Cl⁻ + CoClBr⁺ ion-pair channel of gas-phase CoCl$_{2}$Br under electron impact
functional: CCSD(T)//ωB97X-D3(BJ)
remark: not checked against measurements; some of this molecule's thresholds have a large triples correction
thermodynamic threshold (T = 0 K): 8.86 eV

missing oxygen atom in amorphous Ga-Zn oxide with an Ga-to-Zn atomic ratio of 1:5, 150-atom sample no. 5
functional: HSE06 + transition-state theory with r2SCAN prefactors
remark: a learned potential made the glass; not checked against measurements
log10 of the effective defect diffusivity in cm²/s at 100 °C, Fermi level at the conduction band minimum, including trapping at charge 0: -24.1
log10 of the effective defect diffusivity in cm²/s at 200 °C, Fermi level at the conduction band minimum, including trapping at charge 0: -19.0
log10 of the effective defect diffusivity in cm²/s at 300 °C, Fermi level at the conduction band minimum, including trapping at charge 0: -15.8
log10 of the effective defect diffusivity in cm²/s at 400 °C, Fermi level at the conduction band minimum, including trapping at charge 0: -13.5

amorphous In-Ga-Zn oxide (In:Ga:Zn = 10:1:1), O atom (bonded to 4 In; 3.21 Å from the defect) at an O vacancy holding two H (charge +2; as one H on metal and a hydroxyl; the missing O was bonded to 4 In; nearest metals In at 2.1 Å, In at 2.2 Å, In at 2.3 Å, In at 2.3 Å and In at 3.4 Å)
functional: LAK on r2SCAN geometries
remark: such values missed their lab check; a learned potential made the glass
¹⁷O quadrupole coupling constant (C_Q): 1.70 MHz

Si0.5Ge0.5(100)-(2×1), with one Cl on each dimer atom, BCl3 adsorbed, 1.22 nm² cell
functional: transition-state theory on optB88-vdW//r2SCAN+rVV10
remark: not checked against measurements; one random arrangement of the alloy
150 °C rate constant for desorption as the intact molecule, as log10(k/s⁻¹): 12.5